compound & symmetry & case & method & remark & result \\
\hline
[Cd(NO$_{3}$)(H$_{2}$O)$_{5}$]⁺ cation in water & - & distorted pentagonal bipyramidal, singlet, ligand bound by 2 O; ligand, in any protonation state: nitrate & B3LYP-D4/C-PCM with no outer waters & - & largest harmonic vibrational wave number ν̃ 3831 cm^-1 \\
Al$_{3}$Ta & I4/mmm, #139 & 0.2 at.% excess Ta, D022 structure & RPBE + dilute-defect thermodynamics & the same calculation in r2SCAN missed its lab check on diffusion in compounds; a lower path may exist & total effective activation energy along c for diffusion by vacancy pairs (divacancies) at 300 °C, formation plus migration 6.32 eV \\
gaseous SbHF & - & name: fluorohydridoantimony & CCSD(T)//ωB97X-D3(BJ) & not checked against measurements & vertical ionisation energy (VIE) 8.65 eV; adiabatic IE 8.61 eV; vertical electron affinity (VEA) 1.29 eV; adiabatic electron affinity 1.39 eV; vertical detachment energy (VDE) of the anion 1.44 eV \\
bare Co(0001) versus methylated amorphous SiO$_{2}$ (a model of SiOCH), with 2.8 Si-CH$_{3}$ and 1.4 OH per nm² & - & initial uptake of tricarbonyl(2,3-dimethylbutadiene)ruthenium with no inhibitor, precursor at 10 Pa & transition-state theory on rev-vdW-DF2//r²SCAN+rVV10 (no better than guessing on published processes) & this method missed its lab check on sticking probabilities; first steps on ideal surfaces, not a film's selectivity; one patch of a glass that a learned potential made; the limits are for a further step that takes 1 s or no time; the slab may have a lower form; this approach missed its lab check on selectivity; uptake on Co(0001) may be too high; uptake on SiOCH may be too low & lower limit of the common logarithm of the Co(0001)-to-SiOCH uptake-rate ratio at 250 °C 12.6; lower limit of the common logarithm of the Co(0001)-to-SiOCH uptake-rate ratio at 350 °C 11.6; upper limit of the log10 uptake-rate ratio Co(0001)/SiOCH at 250 °C 15.0; upper limit of the log10 uptake-rate ratio Co(0001)/SiOCH at 350 °C 14.0 \\
adsorbed HCl on Si(111):CH$_{3}$ with every surface Si site bearing one CH$_{3}$ & - & coverage 0.87 per nm², intact & r²SCAN+rVV10 & - & surface preparation energy (distortion to the adsorption geometry) 0.01 eV; E$_{def}$(adsorbate) 0.00 eV; adsorbate-surface interaction energy relative to the deformed fragments -0.15 eV; E$_{ads}$,nl (nonlocal dispersion part of the adsorption energy) -0.07 eV; change in zero-point energy upon adsorption 0.03 eV; highest adsorbate harmonic frequency 2872 cm^-1 \\
Ta_3/β-Mo$_{2}$N(001) (bare surface) & - & lowest flat-lying form & PBEsol & - & minimum Ta-Ta interatomic distance in the cluster 2.63 Å; shortest distance to a surface N atom 1.96 Å; total Bader charge of the cluster 0.86 e; Σm_Hirshfeld over the cluster atoms (spin only) 0.0 μ_B; cluster–support adhesion energy, E$_{adh}$ (gas-phase cluster fixed in the adsorbed geometry as reference, positive for binding) 12.71 eV \\
hydroxylated m-HfO$_{2}$(-111) with terminal and bridging OH coverages of 2.3 and 2.3 nm⁻² & - & surface Hf atom (bonded to 6 O, and to N of the adsorbate; 1.8 Å below the adsorbate-free surface's top heavy atom; one of 2 alike) beside the adsorbed product of the step O-H* + Zr(NMe2)4 → O-Zr(NMe2)3* + HNMe2, coverage 0.76 per nm² & r²SCAN ΔSCF on r²SCAN+rVV10 geometries & its lab check passed, but had no case like this; the product may have lower forms; less sure for a transition metal in a compound & binding energy offset of the hafnium 4f7/2 photoemission peak from the substrate's own peak -0.04 eV; initial-state contribution to the substrate-referenced hafnium 4f7/2 binding-energy shift -0.01 eV; final-state component of the Hf 4f7/2 CLS (referenced to the substrate line) -0.03 eV \\
H_ad on free-standing puckered single-layer SnS & - & - & HSE06 & - & q at E$_{F}$ = E$_{VBM}$ + E$_{g}$/2 1 e; highest stable charge state 1 e; most negative stable charge state -1 e \\
V_O with 2 added H near the a-Al$_{2}$O$_{3}$/a-InGaZnO$_{4}$ interface & - & 5.1 Å into the amorphous Al2O3 from interface 1 & HSE06 & one site in one model & total spin magnetic moment (q = +2) 0.00 μ_B \\
single Li impurity atom in low-density glassy SiO$_{2}$ & - & Fermi level at mid-gap & r2SCAN & not checked against measurements; the glass is a bond-switching model & equilibrium charge state 1 e \\
aqueous conversion of [Zn(C7H6N2)(H2O)5]²⁺ (octahedral, singlet, ligand bound by 1 ring N, protonated at ring N) to [Zn(C7H6N2)(H2O)4]²⁺ (trigonal bipyramidal, singlet, ligand bound by 1 ring N, protonated at ring N) & - & balanced by liquid water; ligand, in any protonation state: benzimidazole & PBE0-D3(BJ)/SMD//B3LYP-D4 with no outer waters & not checked against measurements & standard free energy change ΔG° at 25 °C 3.5 kJ/mol \\
regular network Si-O bond near the interface of a-SiO$_{2}$ with an a-HfO$_{2}$ overlayer & - & 1.3 Å into the amorphous SiO2 from interface 1, total charge 0, reaction: Si-O + a free H atom → Si• + H-O & HSE06 & one path at one site in one model; the bonds that change differ from those named; the path may cross electronic states; an end point may not be fully relaxed; more than one step, with one saddle converged; not checked against measurements & activation energy of the forward reaction 1.87 eV \\
ZrCl$_{4}$(NH$_{3}$) → ZrCl$_{4}$ + NH$_{3}$ (gas phase) & - & - & PBE0-D3(BJ)//ωB97X-D3(BJ) & not checked against measurements & ΔE$_{diss}$(0 K) 0.92 eV \\
Sc$_{3}$RhC$_{4}$ & C2/m, #12 & r2SCAN structure, axes c < a < b & PBEsol + Boltzmann transport with a constant mean free path & the same calculation in r2SCAN missed its lab check; so anisotropic that a polycrystal's value can lie far from the mean & 295 K ordinary Hall coeff. (low field, avg. over directions, − for electrons, + for holes) 7.87 ×10⁻¹⁰ m³/C \\
gaseous InMeBr & - & name: bromo(methyl)indium & ωB97M-V//ωB97X-D3(BJ) & - & indium 5s content of the orbital containing the added electron in the relaxed negative ion 33 %; indium 5p content of the orbital containing the added electron in the relaxed negative ion 25 %; carbon 2p content of the orbital containing the added electron in the relaxed negative ion 23 %; bromine 4p content of the orbital containing the added electron in the relaxed negative ion 8 %; fraction of the relaxed anion's excess-electron orbital outside the occupied free-atom shells 5 %; r$_{rms}$ of the extra electron's orbital in the relaxed anion 2.2 Å \\
adlayer of MeCp on Al/Sc-terminated Al3Sc(111) & - & 1.16 nm² cell & rev-vdW-DF2 & not checked against measurements; the surface itself rearranges & average formation energy per adsorbate with respect to CH$_{4}$ and H$_{2}$ gases, 3.4 adsorbates/nm² 5.43 eV \\
gas-phase reaction Si(OiPr)4 + HF → SiF(OiPr)3 + iPrOH & - & - & ωB97M-V//PBE0-D3(BJ) & not checked against measurements & enthalpy of reaction at 298 K -29.7 kJ/mol; ΔG (298 K, 1 bar) -48 kJ/mol; ΔG (500 K, 1 bar) -62 kJ/mol; ΔG (700 K, 1 bar) -76 kJ/mol \\
a-InGaZnO$_{4}$ at a low density of 4.75 g/cm³ & - & O atom (bonded to 2 Ga and 1 Zn at 1.86 to 1.98 Å), defect-free, quenched sample 5 & LAK on r²SCAN geometries & such values missed their lab check; a learned potential made the glass & ¹⁷O NMR quadrupolar coupling parameter C_Q 4.01 MHz \\
Hf(NMe2)4 adsorbed on GaN(0001), with OH on three in four of the top Ga atoms and H2O on the rest & - & coverage 0.95 per nm², intact & r²SCAN+rVV10 & the slab has an unscreened polarization field; the surface is metastable, as it has a lower form; at best metastable, as a reacted form is lower in r2SCAN+rVV10 & surface preparation energy (distortion to the adsorption geometry) 0.10 eV; E$_{def}$(adsorbate) 0.22 eV; adsorbate-surface interaction energy relative to the deformed fragments -1.10 eV; E$_{ads}$,nl (nonlocal dispersion part of the adsorption energy) -0.68 eV \\
gas-phase electron-impact dissociative ionization C$_{2}$F$_{5}$CH$_{2}$OH + e⁻ → F⁺ + CF$_{3}$CFCH$_{2}$OH + 2e⁻ & - & parent molecule: 2,2,3,3,3-pentafluoro-1-propanol & PBE0-D3(BJ)//ωB97X-D3(BJ) & - & thermochemical threshold E$_{th}$(0 K) 22.29 eV \\
RhAl & Pm-3m, #221 & Al_Rh-V_Rh pair & PBEsol & not checked against measurements & binding energy for Rh vacancy and Al on Rh's site (isolated defects minus complex) 0.16 eV \\
interstitial H near Si$_{3}$N$_{4}$ on polar GaN faces & - & 2.5 Å into the amorphous Si3N4 from interface 2, the N face, (000-1), of GaN against Si3N4, bonded to 1 N at charge +1, bonded to 1 Si at charge -1 & HSE06 & one site in one model; shallow levels aren't counted & charge state with the lowest formation energy at every Fermi level in the GaN gap 1 e \\
amorphous Al2O3 with 7.2 OH per nm² & - & trimethylgallium adsorbed on a full inhibitor layer of aniline (bound by aniline + OH* → C6H6N* + H2O; 4.5 per nm²), less one molecule per cell,, 1.11 nm² cell & r²SCAN+rVV10 & one patch of a glass that a learned potential made; the slab has a lower form & closest C···Al contact, C of the molecule to Al of the surface 2.94 Å; Ga height of the precursor above the pristine layer's top heavy atom -0.5 Å; net molecular charge in the adsorbed state (Bader partitioning) -0.04 e \\
Au adatom on a free-standing 1T-TiS$_{2}$ monolayer containing a single top-layer S vacancy & - & - & HSE06+rVV10 on r²SCAN+rVV10 geometries & not checked against measurements & through-sheet diffusion barrier from above, starting at the landing site 2.43 eV; E$_{b}$(bottom→top) through the sheet, referenced to the landing site 1.01 eV \\
reaction Rh(CH2CHCH2)(CO)2(g) → Rh(s) + 1/2 CH3CHCH2(g) + 1/2 CH2CCH2(g) + 2 CO(g) & - & - & rev-vdW-DF2 & this method missed its lab check, putting depositions too far uphill & reaction energy (electronic) 1.60 eV; ΔG at 200 °C with each gas at 1 bar 0.11 eV; ΔG at 300 °C with each gas at 1 bar -0.17 eV; ΔG at 400 °C with each gas at 1 bar -0.45 eV \\
adsorbate-free anatase TiO$_{2}$(101) & - & etch step NF3(g) → F (on 1 Ti) + F (on 2 Ti) + NF (on 1 O), which frees NOF (NF3 breaking its N-F bond), 1.16 nm² cell & RPBE//r²SCAN+rVV10 & not checked against measurements & forward activation barrier starting from the adsorbed reactant 0.74 eV; energy of the TS referenced to the separated reactants 0.94 eV; energy barrier for the back reaction 4.24 eV; overall barrier (largest rise from any state to a later one) 0.94 eV \\
aqueous cleavage of the Si-N bond of Si(NH2)2(OH)-NHSiH3 (a cluster model of silicon nitride) by H2O2 (keeping its O-O bond) & - & 3 further explicit waters, etchant at 1 mol/L, associative path & r²SCAN-D4/SMD//B3LYP-D4 & this method missed its lab check & ΔG(separated reactants → reactant complex) at 25 °C 2.0 kJ/mol; Gibbs free energy change at 25 °C from the separated reactants to transition state 1 (Si-O bond-forming step) 52.8 kJ/mol; G(first intermediate, adduct) − G(separated reactants) at 25 °C -15.0 kJ/mol; Gibbs energy ΔG of the 2nd intermediate (addition complex) relative to the infinitely separated reactants at 25 °C 9.2 kJ/mol; Gibbs energy ΔG of transition state 3 (hydrogen transfer step) with respect to infinitely separated reactants at 25 °C 21.5 kJ/mol; G$_{rel}$ of the 3rd intermediate (adduct, T = 25 °C, zero at isolated reactants) 11.9 kJ/mol \\
Cl on O's site in amorphous In-Zn oxide (In:Zn = 1:1) & - & at an O site originally bonded to Zn at 1.93 Å, In at 2.11 Å, In at 2.13 Å, In at 2.62 Å, Fermi level at the conduction band minimum, against ½Cl2 and ½O2 & r2SCAN & a learned potential made the glass; not checked against measurements; one site in one model; in a larger cell the conduction band may take its electrons; includes a lasting rearrangement of the glass & charged-state formation energy (q = -1) 3.15 eV \\
Al(Me-amd)(CH3) adsorbed on Cu(111) & - & Me-amd: N,N'-dimethylacetamidinate & rev-vdW-DF2 & this method missed its lab check & formation energy referenced to solid Al and gas-phase CH$_{4}$, NH$_{3}$ and H$_{2}$ 2.73 eV \\
Pca2₁ ZrO$_{2}$ with 12.5% Y on cation sites and compensating vacancies on 3.12% of O sites, dopants filling adjacent cation planes perpendicular to the b axis in turn & - & stress-free, Zr28Y4O62 cell & HSE06 & not checked against measurements; the polar phase is strongly distorted & computed VBM–CBM gap (counting any defect levels) 5.43 eV \\
metathesis reaction TaF$_{5}$ + SiH(CH$_{3}$)$_{3}$ → TaHF$_{4}$ + SiF(CH$_{3}$)$_{3}$ in the gas phase & - & - & transition-state theory with Eckart tunneling on PW6B95-D3(BJ)//ωB97X-D3(BJ) & not checked against measurements & log10 of the high-pressure-limit rate constant (cm³ molecule⁻¹ s⁻¹) at 100 °C -20.9; log10 of the high-pressure-limit rate constant (cm³ molecule⁻¹ s⁻¹) at 200 °C -19.5; log10 of the high-pressure-limit rate constant (cm³ molecule⁻¹ s⁻¹) at 300 °C -18.6; log10 of the high-pressure-limit rate constant (cm³ molecule⁻¹ s⁻¹) at 400 °C -18.0 \\
amorphous Hf2Si2O5N2 & - & reaction Si-O + H2O → Si-OH + H-O of one molecule with one Si-O bond, at one 1.59 Å bond picked as typical, with the attacked Si bonded to 3 O and 1 N, and the leaving O to 2 Si at an angle of 171° to the bond & transition-state theory on r²SCAN+rVV10 & not checked against measurements; a learned potential made the glass; other bonds change too; the search is unsure in glasses with a metal; the highest of 2 saddles; includes the molecule's move from another atom, where it may react more easily; rough, as the saddle's unstable mode wasn't resolved; the attacked bond doesn't fully break; a higher saddle may lie on the way; no tunnelling or back reaction & log10 of the rate constant in s⁻¹ from the pre-reaction complex at 400 °C -7.9; log10 of the rate constant in s⁻¹ from the pre-reaction complex at 900 °C 1.1 \\